DFT results

Sr3Fe2SnO9 [P-3], neutral Sn-on-Fe antisite, 45-atom cell by PBEsol+DMFT → maximum dynamically screened moment of a d shell in the paramagnetic state 3.889 Bohr magnetons, largest unscreened (instantaneous) d-shell local moment 4.026 Bohr magnetons
Zn<sub>4</sub>Hg<sub>2</sub>S<sub>5</sub>Se [No. 156], Ga-for-Hg substitution (Ga<sub>Hg</sub>) (site 1 of 2), 1 in 6 by DFT (LDA) → calculated width of the largest electronic gap close to E<sub>F</sub> 0.325 eV, calculated HOMO-LUMO gap 0.000 eV
W<sub>3</sub>NbCN<sub>3</sub> [No. 187], Mo-for-W substitution (Mo<sub>W</sub>), 1 in 9 by DFT-PBEsol → substitution energy -0.32 eV
L12 NiFe<sub>3</sub>, (1 1 1) slab, 6.0 Å film by WC → average DOS within approximately ±0.2 eV of the Fermi level 1.213 states/eV per atom, degree of spin polarisation around E<sub>F</sub> -46.89 %, highest spin magnetic moment among all atomic sites 2.604 Bohr magnetons
Ag<sub>12</sub>SrBa<sub>2</sub> [No. 69] by DFT (r2SCAN) → cell volume per atom 24.4 Å^3/atom
IrRh<sub>3</sub>Ge<sub>4</sub> [No. 6] by DFT (r2SCAN) → unit-cell edge length a 5.644 Å, unit-cell parameter b 3.375 Å, lattice parameter c 6.391 Å
BaSrSi3 [Amm2] by PET-OMat-S (machine-learned potential) → cell volume per atom 26.4 Å^3/atom
Sn<sub>3</sub>Ge<sub>5</sub>Se<sub>3</sub>Te<sub>5</sub> [No. 6], neutral Se on the Sn site (Se<sub>Sn</sub>) (site 2 of 3), 32-atom cell, from the pure elements by PET-OMAD-S (machine-learned potential) → energy of formation 0.83 eV
Sc<sub>3</sub>Ge<sub>2</sub> [No. 148], Ta-for-Sc substitution (Ta<sub>Sc</sub>) (13-fold site), 1 in 18 by DFT (r2SCAN) → average DOS within approximately ±0.4 eV of the Fermi level 0.639 states/eV per atom
hcp Co [P63/mmc], Al substituting for Co, 1 in 36 by DFT-PBEsol → average DOS within approximately ±0.4 eV of the Fermi level 0.999 states/eV per atom, degree of spin polarisation around E<sub>F</sub> -43.62 %, highest spin magnetic moment among all atomic sites 1.653 Bohr magnetons
GaBPAs [No. 160], neutral P vacancy (V<sub>P</sub>), under -1.2% of biaxial strain in the (0001) plane (on the ordered crystal's own axes), 28-atom cell by DFT (r2SCAN) → total magnetic moment per cell 1 Bohr magnetons, highest spin magnetic moment among all atomic sites 0.127 Bohr magnetons
Ni5Ge [C2/m], (100) surface, 7.4 Å film by DFT (r2SCAN) → work function 4.37 eV